First-principles data

## Pa2Br8F (Immm, no. 71)
r²SCAN+rVV10 results
calculated E_g: 0.0 eV

## Pb2TcF8 (C2/m, no. 12)
r2SCAN meta-GGA results
n(F 2p) per atom summed over filled states: 5.6
VBM-referenced center of mass of the occupied F 2p partial DOS: -3.88 eV

## Ce2NiSe4 (P21/m)
r2SCAN meta-GGA results
site-projected magnetic moment of Ni: -0.58 μ_B

## ScPdZnAl (F-43m, no. 216)
r2SCAN meta-GGA results
shear modulus G: 39.9 GPa
Young's modulus (Y): 108 GPa
Poisson's coefficient ν: 0.35
crystal density: 6.34 g cm⁻³
bulk modulus −V(∂P/∂V): 119 GPa
elastic anisotropy index Aᵁ: 1.9

## Cu2S (Pn-3m)
r2SCAN meta-GGA results
average electron effective mass: 0.27 mₑ

## Ca6RhAg2 (P-62m, no. 189)
r2SCAN meta-GGA results
n(Rh 4d) per atom summed over filled states: 9.1
normalized first moment of the occupied Rh 4d projected density of states about E_F: -1.89 eV
n(Ag 4d) per atom summed over filled states: 9.9
normalized first moment of the occupied Ag 4d projected density of states about E_F: -5.00 eV

## Nd2Ir3Ge5 (Ibam)
r2SCAN meta-GGA results
Ir–Ge nearest-neighbor distance: 2.40 angstrom
Nd–Ge nearest-neighbor distance: 3.00 angstrom

## V6W5Al (Cmmm)
r2SCAN meta-GGA results
lightness (L*): 80
a*: 2
CIELAB yellow-blue coordinate b*: 4
C*: 4

## Gd7RuI12 (R-3, no. 148)
r²SCAN+rVV10 results
mean Bader effective charge Q_B of Gd: 1.57 e
mean Bader effective charge Q_B of Ru: -2.60 e
mean Bader effective charge Q_B of I: -0.70 e

## BiIrS2 (R-3m), 193Ir Mössbauer spectrum
r2SCAN meta-GGA results
iridium isomer shift referenced to metallic iridium: -0.45 mm/s

## Rb3NaAu2P2 (Pm, no. 6)
r²SCAN+rVV10 shifted to the HSE06 gap results
calculated onset–gap separation (E_onset − E_gap): 0.27 eV
direct absorption edge (α = 10 μm⁻¹): 2.17 eV
589 nm absorption coefficient due to k-conserving transitions: 6.6 per μm
η_max of an ideal 0.5 μm thick solar cell (direct transitions only): 25.2 %

## Ti8Si (I4/mmm, no. 139)
r2SCAN meta-GGA results
ε_2^inter(0.5 eV): 111
ε_2^inter(0.75 eV): 69
ε_2^inter(1 eV): 46
ε_2^inter(1.25 eV): 32
ε_2^inter(1.5 eV): 25
ε_2^inter(2 eV): 18

## spinel CuRh2Se4
r2SCAN meta-GGA results
optical reflectivity R at 450 nm: 53 %
optical reflectivity R at 550 nm: 42 %
optical reflectivity R at 633 nm: 43 %
optical reflectivity R at 650 nm: 44 %

## FeGa2SnO6 (P1, no. 1)
r²SCAN+U results
elastic constant C24: -15.9 GPa
elastic constant C25: 3.7 GPa
elastic constant C26: 0.7 GPa
elastic constant C34: -4.1 GPa
elastic constant C35: 9.0 GPa
elastic constant C36: -2.9 GPa

## copper(I) hexafluoroarsenate (C2/m, no. 12)
r2SCAN meta-GGA results
mean Bader effective charge Q_B of Cu: 1.05 e
mean Bader effective charge Q_B of As: 3.10 e
mean Bader effective charge Q_B of F: -0.69 e

## CaLa2Bi9 (P4/mmm, no. 123)
r²SCAN+rVV10 results
mean atoms-in-molecules (AIM) basin volume for Ca: 15.4 Å3
mean atoms-in-molecules (AIM) basin volume for La: 24.0 Å3
mean atoms-in-molecules (AIM) basin volume for Bi: 33.7 Å3

## CrPt8Cu2 (C2/m, no. 12)
r2SCAN meta-GGA results
density of states at the Fermi energy including spin-orbit interaction: 0.88 per eV per atom
spin-orbit-corrected cohesive energy E_coh: 4.94 eV atom⁻¹

## CsBaPuO4 (I4mm, no. 107)
r2SCAN meta-GGA results
electron effective mass m_n* (density of states): 13 mₑ
effective DOS N_c (T = 300 K): 1.2e+21 per cm³
energy separation to the next conduction band of the same spin: 0.15 eV
m_h*: 4.5 mₑ
m_dh*: 6.6 mₑ
effective valence band density of states (300 K): 4.3e+20 per cm³

## CaTiTeO6 (P-31c)
r²SCAN + SOC results
spin-orbit-induced spin splitting in the valence band: 0.00 meV
VB spin-splitting coefficient α: 0.00 eV Å
magnitude of the conduction-band spin splitting: 0.00 meV
spin-splitting coefficient α_CB: 0.00 eV Å

## Ag4TeO5 (I4/m, no. 87)
r2SCAN meta-GGA results
distance to the convex hull: 18 meV atom⁻¹
cohesive energy: 3.33 eV atom⁻¹
crystal density: 7.72 g cm⁻³
E_form (SOC): -0.523 eV atom⁻¹

## Pt2InGa (Pmmn, no. 59)
r2SCAN meta-GGA results
bare Drude plasma energy: 6.30 eV
lowest principal unscreened plasma frequency: 4.83 eV
ħω of the lowest plasmon: 13.17 eV
Q_LSP (−ε′/ε″) at 633 nm: 0.14
solar energy absorption of an opaque layer: 38 %
fraction of daylight transmitted by a 10-nm-thick film: 29 %

## cubic Mn3B7O13Cl boracite
r²SCAN+U results
E_f: -2.5 eV atom⁻¹

## LaRhF7 (P21/c, no. 14)
r²SCAN shifted to the HSE06 gap results
long-wavelength index of refraction: 1.65
ion-clamped dielectric constant: 2.74
RI at 589 nm: 1.74
long-wavelength refractive-index anisotropy: 0.063
birefringence at a wavelength of 589 nm: 0.150
direct absorption edge (α = 1 μm⁻¹): 2.39 eV

## Pd4Cu4Au (I4/mmm, no. 139)
r2SCAN meta-GGA results
mean atoms-in-molecules (AIM) basin volume for Pd: 15.2 Å3
mean atoms-in-molecules (AIM) basin volume for Cu: 11.5 Å3
mean atoms-in-molecules (AIM) basin volume for Au: 17.2 Å3

## Sc2Ni3Zn2 (R-3m)
r2SCAN meta-GGA results
atomic volume: 15 Å³/atom

## Sr3MgZn8 (R3m)
r2SCAN meta-GGA results
E_f: -0.1 eV atom⁻¹

## AcBrF2 (Cmcm, no. 63)
r²SCAN shifted to the HSE06 gap results
refractive index for 589 nm light polarised parallel to the a-axis: 1.76
refractive index at 589 nm for light polarized along b: 1.85
n (E ∥ c, λ = 589 nm): 1.72

## AuAsTe (Pca21, no. 29)
r²SCAN+rVV10 results
Au–As nearest-neighbor distance: 2.50 angstrom
As–Te nearest-neighbor distance: 2.61 angstrom

## EuCo2Ga8 (Pbam), 151Eu Mössbauer spectrum
r2SCAN meta-GGA results
chemical isomer shift of europium with respect to EuF3: -9.2 mm/s
Mössbauer quadrupole coupling of europium: -9.48 mm/s
principal EFG component V_zz at the Eu site: -7.54 ×10²¹ V/m²
quadrupole asymmetry parameter for europium: 0.49

## Mg6RhAg (I4/mmm, no. 139)
r2SCAN meta-GGA results
elastic constant C11: 111 GPa
elastic constant C12: 23.8 GPa
elastic constant C13: 46.1 GPa
elastic constant C33: 62.6 GPa
elastic constant C44: 56.8 GPa
elastic constant C66: 24.1 GPa

## CaAg2TiF8 (P2/m, no. 10)
r2SCAN meta-GGA results
energy separation between the two highest valence bands: 0.07 eV

## Sc6Ni2Pd (Immm, no. 71)
r2SCAN meta-GGA results
orbital-resolved DOS at E_F for Sc 3d (eV⁻¹ per Sc atom): 0.92
orbital-resolved DOS at E_F for Ni 3d (eV⁻¹ per Ni atom): 0.30
orbital-resolved DOS at E_F for Pd 4d (eV⁻¹ per Pd atom): 0.11